[PBEsol on rescaled r2SCAN geometries] hexagonal vanadium disilicide [No. 180], unsupported (0001) film with a thickness of 2.32 nm, made, 11 atomic layers thick, [10-10] transport direction, T = 300 K (remark: not checked against measurements): ballistic conductance divided by width (G_b/W) = 10.9 G₀/nm, area-normalized ballistic conductance = 0.363 ×10¹⁵ S/m², ballistic G/A as a fraction of the bulk value = 0.856, σ/σ_bulk (same constant τ) = 0.782, ratio of majority-spin to total ballistic conductance = 49 %
[RPBE on rescaled r2SCAN geometries] cubic osmium monosilicide [No. 221], unsupported (110) film with a thickness of 0.62 nm, made, 3 atomic layers thick, [1-10] transport direction, T = 300 K (remark: not checked against measurements): ballistic conductance divided by width (G_b/W) = 6.45 G₀/nm, area-normalized ballistic conductance = 0.793 ×10¹⁵ S/m², ballistic G/A as a fraction of the bulk value = 1.65, σ/σ_bulk (same constant τ) = 1.02
[PBEsol on rescaled r2SCAN geometries] cubic tantalum mononitride [No. 225], unsupported (110) film with a thickness of 1.09 nm, made, 7 atomic layers thick, [001] transport direction, T = 300 K (remark: not checked against measurements): ballistic conductance divided by width (G_b/W) = 11.1 G₀/nm, area-normalized ballistic conductance = 0.797 ×10¹⁵ S/m², ballistic G/A as a fraction of the bulk value = 0.532, σ/σ_bulk (same constant τ) = 0.240, ratio of majority-spin to total ballistic conductance = 49 %
[r²SCAN] orthorhombic titanium disilicide [No. 70], unsupported (001) film with a thickness of 1.07 nm, made, a < b < c setting, 5 atomic layers thick, ordered Cl adlayer on the top surface at 5.1 atoms/nm², T = 300 K, transport along [100] (remark: not checked against measurements): ballistic conductance divided by width (G_b/W) = 5.25 G₀/nm, area-normalized ballistic conductance = 0.382 ×10¹⁵ S/m², ballistic G/A as a fraction of the bulk value = 0.570, σ/σ_bulk (same constant τ) = 0.386
[PBEsol on rescaled r2SCAN geometries] cubic trimolybdenum silicide [No. 223], unsupported (111) film with a thickness of 0.74 nm, made, conduction along [1-21] at 300 K, 11 layers of atoms, each face ending in silicon (remark: not checked against measurements): width-normalised ballistic conductance for a chemical potential shift of -0.2 eV = 3.86 G₀/nm, width-normalised ballistic conductance for a chemical potential shift of -0.1 eV = 3.00 G₀/nm, width-normalised ballistic conductance for a chemical potential shift of +0.1 eV = 2.05 G₀/nm, width-normalised ballistic conductance for a chemical potential shift of +0.2 eV = 2.07 G₀/nm
[GGA-PBEsol] Ni [Fm-3m], free-standing 0.52 nm thick (100) film, 3 atomic layers, 300 K, current along [001] (remark: not checked against measurements): width-normalised ballistic conductance for a chemical potential shift of -0.2 eV = 11.3 G₀/nm, width-normalised ballistic conductance for a chemical potential shift of -0.1 eV = 11.2 G₀/nm, width-normalised ballistic conductance for a chemical potential shift of +0.1 eV = 11.7 G₀/nm, width-normalised ballistic conductance for a chemical potential shift of +0.2 eV = 10.2 G₀/nm
[PBEsol + non-self-consistent spin-orbit coupling on rescaled r2SCAN geometries] tetragonal intermetallic Os2Al3 [No. 139], unsupported (101) film with a thickness of 3.09 nm, made, 51 atomic layers, symmetric Al termination, as-cut d_12 = 0.59 Å to the subsurface Al layer, T = 300 K, I ∥ [1-1-1] (remark: not checked against measurements; functionals differ widely on its moments; run without spin, though it may be magnetic): ballistic conductance divided by width (G_b/W) = 7.44 G₀/nm, area-normalized ballistic conductance = 0.186 ×10¹⁵ S/m², ballistic G/A as a fraction of the bulk value = 0.646, σ/σ_bulk (same constant τ) = 0.427
[r²SCAN] TiN [Fm-3m], free-standing 1.06 nm thick (100) film, 5 atomic layers, with 5.6 N atoms/nm² adsorbed in an ordered layer on the top face, 300 K, current along [011] (remark: not checked against measurements; the adsorbed layer is unstable against desorbing as molecules): width-normalised ballistic conductance for a chemical potential shift of -0.2 eV = 13.4 G₀/nm, width-normalised ballistic conductance for a chemical potential shift of -0.1 eV = 14.2 G₀/nm, width-normalised ballistic conductance for a chemical potential shift of +0.1 eV = 15.1 G₀/nm, width-normalised ballistic conductance for a chemical potential shift of +0.2 eV = 15.2 G₀/nm
[PBEsol + non-self-consistent spin-orbit coupling on rescaled r2SCAN geometries] cubic triniobium aluminide [No. 223], unsupported (100) film with a thickness of 0.72 nm, made, 5 atomic planes, top and bottom surfaces both Al/Nb-terminated, 300 K, in-plane transport along the more conductive <100> direction (remark: not checked against measurements; functionals differ widely on its moments): width-normalised ballistic conductance for a chemical potential shift of -0.2 eV = 6.88 G₀/nm, width-normalised ballistic conductance for a chemical potential shift of -0.1 eV = 6.96 G₀/nm, width-normalised ballistic conductance for a chemical potential shift of +0.1 eV = 3.59 G₀/nm, width-normalised ballistic conductance for a chemical potential shift of +0.2 eV = 2.99 G₀/nm
[RPBE on rescaled r2SCAN geometries] cubic tantalum monocarbide [No. 225], unsupported (110) film with a thickness of 0.63 nm, made, 4 atomic layers thick, [001] transport direction, T = 300 K (remark: not checked against measurements): ballistic conductance divided by width (G_b/W) = 5.32 G₀/nm, area-normalized ballistic conductance = 0.648 ×10¹⁵ S/m², ballistic G/A as a fraction of the bulk value = 0.697, σ/σ_bulk (same constant τ) = 0.346
[r2SCAN on rescaled PBEsol geometries] hexagonal cobalt [No. 194], unsupported (0001) film with a thickness of 0.79 nm, made, 4-atomic-layer slab, ordered N adsorption on the top side at a coverage of 9.6 × 10¹⁴ atoms/cm², conduction along [1-100] at 300 K (remark: not checked against measurements; a lower magnetic state may have been missed): ballistic conductance divided by width (G_b/W) = 8.86 G₀/nm, area-normalized ballistic conductance = 0.858 ×10¹⁵ S/m², ballistic G/A as a fraction of the bulk value = 0.834, σ/σ_bulk (same constant τ) = 0.511, ratio of majority-spin to total ballistic conductance = 44 %, ballistic conductance normalized to the clean-film value in the same crystallographic direction = 0.856
[r²SCAN] trigonal intermetallic Ni2Al3 [No. 164], unsupported (10-10) film with a thickness of 1.11 nm, made, conduction along [0001] at 300 K, 10 layers of atoms, each face ending in aluminum (remark: not checked against measurements): width-normalised ballistic conductance for a chemical potential shift of -0.2 eV = 4.26 G₀/nm, width-normalised ballistic conductance for a chemical potential shift of -0.1 eV = 3.96 G₀/nm, width-normalised ballistic conductance for a chemical potential shift of +0.1 eV = 5.11 G₀/nm, width-normalised ballistic conductance for a chemical potential shift of +0.2 eV = 5.42 G₀/nm
[PBEsol + non-self-consistent spin-orbit coupling on rescaled r2SCAN geometries] hexagonal rhenium [No. 194], unsupported (0001) film with a thickness of 2.23 nm, made, 10 atomic layers thick, [11-20] transport direction, T = 300 K (remark: not checked against measurements): width-normalised ballistic conductance for a chemical potential shift of -0.2 eV = 33.9 G₀/nm, width-normalised ballistic conductance for a chemical potential shift of -0.1 eV = 32.2 G₀/nm, width-normalised ballistic conductance for a chemical potential shift of +0.1 eV = 26.4 G₀/nm, width-normalised ballistic conductance for a chemical potential shift of +0.2 eV = 25.5 G₀/nm
[PBEsol + non-self-consistent spin-orbit coupling] cubic platinum [No. 225], unsupported (111) film with a thickness of 1.13 nm, made, 5-atomic-layer slab, ordered F adsorption on the top side at a coverage of 7.5 × 10¹⁴ atoms/cm², conduction along [1-21] at 300 K (remark: not checked against measurements): ballistic conductance divided by width (G_b/W) = 19.2 G₀/nm, area-normalized ballistic conductance = 1.32 ×10¹⁵ S/m², ballistic G/A as a fraction of the bulk value = 0.742, σ/σ_bulk (same constant τ) = 0.565, ballistic conductance normalized to the clean-film value in the same crystallographic direction = 0.867
[RPBE on rescaled r2SCAN geometries] cubic gold [No. 225], unsupported (111) film with a thickness of 1.19 nm, made, 5-atomic-layer slab, ordered O adsorption on the top side at a coverage of 6.8 × 10¹⁴ atoms/cm², conduction along [10-1] at 300 K (remark: not checked against measurements; partly reconstructed from the ideal cut): ballistic conductance divided by width (G_b/W) = 8.78 G₀/nm, area-normalized ballistic conductance = 0.561 ×10¹⁵ S/m², ballistic G/A as a fraction of the bulk value = 0.643, σ/σ_bulk (same constant τ) = 0.497, ballistic conductance normalized to the clean-film value in the same crystallographic direction = 0.620
[r²SCAN] cubic intermetallic OsAl [No. 221], unsupported (110) film with a thickness of 0.85 nm, made, 4 atomic layers thick, [1-10] transport direction, T = 300 K (remark: not checked against measurements): ballistic conductance divided by width (G_b/W) = 10.9 G₀/nm, area-normalized ballistic conductance = 0.996 ×10¹⁵ S/m², ballistic G/A as a fraction of the bulk value = 0.733, σ/σ_bulk (same constant τ) = 0.556
[RPBE on rescaled r2SCAN geometries] cubic cobalt monosilicide [No. 198], unsupported (100) film with a thickness of 1.1 nm, made, 20 atomic planes, top and bottom Co/Si-terminated and truncated 0.87 Å above the next Co/Si plane, ordered Cl adatoms on the top face at a coverage of 5.2 nm⁻², 300 K, in-plane transport along the less conducting <100> axis (remark: not checked against measurements; functionals differ widely on its moments): width-normalised ballistic conductance for a chemical potential shift of -0.2 eV = 3.51 G₀/nm, width-normalised ballistic conductance for a chemical potential shift of -0.1 eV = 3.34 G₀/nm, width-normalised ballistic conductance for a chemical potential shift of +0.1 eV = 3.15 G₀/nm, width-normalised ballistic conductance for a chemical potential shift of +0.2 eV = 2.47 G₀/nm
[PBEsol on rescaled r2SCAN geometries] orthorhombic titanium monosilicide [No. 62], unsupported (010) film with a thickness of 1.45 nm, made, 8 atomic layers thick, [001] transport direction, T = 300 K (remark: not checked against measurements): ballistic conductance divided by width (G_b/W) = 4.53 G₀/nm, area-normalized ballistic conductance = 0.243 ×10¹⁵ S/m², ballistic G/A as a fraction of the bulk value = 0.990, σ/σ_bulk (same constant τ) = 0.578
[PBEsol on rescaled r2SCAN geometries] cubic platinum dialuminide [No. 225], unsupported (110) film with a thickness of 2.92 nm, made, 14 atomic layers thick, [1-10] transport direction, T = 300 K (remark: not checked against measurements): width-normalised ballistic conductance for a chemical potential shift of -0.2 eV = 26.0 G₀/nm, width-normalised ballistic conductance for a chemical potential shift of -0.1 eV = 26.6 G₀/nm, width-normalised ballistic conductance for a chemical potential shift of +0.1 eV = 26.2 G₀/nm, width-normalised ballistic conductance for a chemical potential shift of +0.2 eV = 27.0 G₀/nm
[r²SCAN] cubic purple gold [No. 225], unsupported (100) film with a thickness of 1.7 nm, made, conduction along [011] at 300 K, 11 layers of atoms, each face ending in aluminum (remark: not checked against measurements): width-normalised ballistic conductance for a chemical potential shift of -0.2 eV = 16.6 G₀/nm, width-normalised ballistic conductance for a chemical potential shift of -0.1 eV = 16.4 G₀/nm, width-normalised ballistic conductance for a chemical potential shift of +0.1 eV = 14.1 G₀/nm, width-normalised ballistic conductance for a chemical potential shift of +0.2 eV = 13.6 G₀/nm
[PBEsol on rescaled r2SCAN geometries] hexagonal titanium [No. 194], unsupported (0001) film with a thickness of 5.1 nm, made, 22 atomic layers thick, [11-20] transport direction, T = 300 K (remark: not checked against measurements; functionals differ widely on its moments): width-normalised ballistic conductance for a chemical potential shift of -0.2 eV = 40.2 G₀/nm, width-normalised ballistic conductance for a chemical potential shift of -0.1 eV = 41.8 G₀/nm, width-normalised ballistic conductance for a chemical potential shift of +0.1 eV = 54.0 G₀/nm, width-normalised ballistic conductance for a chemical potential shift of +0.2 eV = 70.3 G₀/nm
[RPBE on rescaled r2SCAN geometries] cubic tungsten [No. 229], unsupported (111) film with a thickness of 0.46 nm, made, 5 atomic layers thick, [10-1] transport direction, T = 300 K (remark: not checked against measurements; very sensitive to the Fermi level): width-normalised ballistic conductance for a chemical potential shift of +0.1 eV = 1.62 G₀/nm
[RPBE on rescaled r2SCAN geometries] Cu2Al3 [P-3m1], free-standing 1.84 nm thick (10-10) film, 16 atomic layers, both faces Al-terminated, 300 K, current along [0001] (remark: not checked against measurements): width-normalised ballistic conductance for a chemical potential shift of -0.2 eV = 9.00 G₀/nm, width-normalised ballistic conductance for a chemical potential shift of -0.1 eV = 9.52 G₀/nm, width-normalised ballistic conductance for a chemical potential shift of +0.1 eV = 8.74 G₀/nm, width-normalised ballistic conductance for a chemical potential shift of +0.2 eV = 8.71 G₀/nm
[PBEsol + non-self-consistent spin-orbit coupling on rescaled r2SCAN geometries] tetragonal niobium phosphide [No. 109], unsupported (100) film with a thickness of 0.67 nm, made, 4-atomic-layer slab, ordered H adsorption on the top side at a coverage of 2.6 × 10¹⁴ atoms/cm², conduction along [001] at 300 K (remark: not checked against measurements): width-normalised ballistic conductance for a chemical potential shift of -0.2 eV = 1.03 G₀/nm, width-normalised ballistic conductance for a chemical potential shift of -0.1 eV = 1.76 G₀/nm, width-normalised ballistic conductance for a chemical potential shift of +0.1 eV = 2.75 G₀/nm, width-normalised ballistic conductance for a chemical potential shift of +0.2 eV = 1.82 G₀/nm
[PBEsol on rescaled r2SCAN geometries] orthorhombic iridium monosilicide [No. 62], unsupported (100) film with a thickness of 1.94 nm, made, 21 atomic layers thick, terminated on each side by Si 1.00 Å above the next Ir plane before relaxation, current in the [010] direction at 300 K (remark: not checked against measurements): width-normalised ballistic conductance for a chemical potential shift of -0.2 eV = 15.6 G₀/nm, width-normalised ballistic conductance for a chemical potential shift of -0.1 eV = 16.8 G₀/nm, width-normalised ballistic conductance for a chemical potential shift of +0.1 eV = 15.6 G₀/nm, width-normalised ballistic conductance for a chemical potential shift of +0.2 eV = 14.3 G₀/nm
[r²SCAN] tetragonal tantalum arsenide [No. 109], unsupported (001) film with a thickness of 0.59 nm, made, 4-atomic-layer asymmetric slab, ordered N adsorption on the Ta-terminated top side at 8.4 × 10¹⁴ atoms/cm², 300 K, conduction along the high-conductance in-plane <100> axis (remark: not checked against measurements): ballistic conductance divided by width (G_b/W) = 6.25 G₀/nm, area-normalized ballistic conductance = 0.827 ×10¹⁵ S/m², ballistic G/A as a fraction of the bulk value = 20.3, σ/σ_bulk (same constant τ) = 13.6
[PBEsol on rescaled r2SCAN geometries] orthorhombic intermetallic Cu3Al [No. 59], unsupported (100) film with a thickness of 1.47 nm, made, a shorter than b, 7 atomic layers, 300 K, current along [010] (remark: not checked against measurements): width-normalised ballistic conductance for a chemical potential shift of -0.2 eV = 16.6 G₀/nm, width-normalised ballistic conductance for a chemical potential shift of -0.1 eV = 16.4 G₀/nm, width-normalised ballistic conductance for a chemical potential shift of +0.1 eV = 18.0 G₀/nm, width-normalised ballistic conductance for a chemical potential shift of +0.2 eV = 18.2 G₀/nm
[PBEsol on rescaled r2SCAN geometries] tetragonal tantalum phosphide [No. 109], unsupported (001) film with a thickness of 1.14 nm, made, 8-atomic-layer asymmetric slab, ordered Cl adsorption on the Ta-terminated top side at 9 × 10¹⁴ atoms/cm², 300 K, conduction along the high-conductance in-plane <100> axis (remark: not checked against measurements): ballistic conductance divided by width (G_b/W) = 6.95 G₀/nm, area-normalized ballistic conductance = 0.475 ×10¹⁵ S/m², ballistic G/A as a fraction of the bulk value = 9.32, σ/σ_bulk (same constant τ) = 7.21
[PBEsol + non-self-consistent spin-orbit coupling on rescaled r2SCAN geometries] NbSi2 [P6222], free-standing 1.1 nm thick (0001) film, 5 atomic layers, 300 K, current along [10-10] (remark: not checked against measurements): width-normalised ballistic conductance for a chemical potential shift of -0.2 eV = 7.36 G₀/nm, width-normalised ballistic conductance for a chemical potential shift of -0.1 eV = 7.46 G₀/nm, width-normalised ballistic conductance for a chemical potential shift of +0.1 eV = 6.65 G₀/nm, width-normalised ballistic conductance for a chemical potential shift of +0.2 eV = 6.57 G₀/nm
[PBEsol on rescaled r2SCAN geometries] orthorhombic zirconium disilicide [No. 63], unsupported (010) film with a thickness of 1.73 nm, made, 11 atomic layers thick, terminated on each side by Si 2.14 Å above the next Zr plane before relaxation, current in the [100] direction at 300 K (remark: not checked against measurements): ballistic conductance divided by width (G_b/W) = 12.0 G₀/nm, area-normalized ballistic conductance = 0.539 ×10¹⁵ S/m², ballistic G/A as a fraction of the bulk value = 1.58, σ/σ_bulk (same constant τ) = 1.26
[r²SCAN] trigonal ditantalum nitride [No. 164], unsupported (10-10) film with a thickness of 1.24 nm, made, 14 atomic layers, symmetric Ta termination, as-cut d_12 = 0.89 Å to the subsurface Ta layer, T = 300 K, I ∥ [1-210] (remark: not checked against measurements; magnetic here, unlike the bulk, perhaps spuriously; functionals differ widely on its moments): ballistic conductance divided by width (G_b/W) = 8.61 G₀/nm, area-normalized ballistic conductance = 0.537 ×10¹⁵ S/m², ballistic G/A as a fraction of the bulk value = 0.764, σ/σ_bulk (same constant τ) = 0.420, ratio of majority-spin to total ballistic conductance = 43 %
[PBEsol on rescaled r2SCAN geometries] tetragonal ditungsten nitride [No. 141], unsupported (101) film with a thickness of 0.38 nm, made, 6-atomic-layer slab, W-terminated on both sides, each cut 0.94 Å above the next N/W layer, transport along [1-1-1] at 300 K (remark: not checked against measurements): width-normalised ballistic conductance for a chemical potential shift of -0.2 eV = 5.08 G₀/nm, width-normalised ballistic conductance for a chemical potential shift of -0.1 eV = 4.96 G₀/nm, width-normalised ballistic conductance for a chemical potential shift of +0.1 eV = 5.04 G₀/nm, width-normalised ballistic conductance for a chemical potential shift of +0.2 eV = 4.93 G₀/nm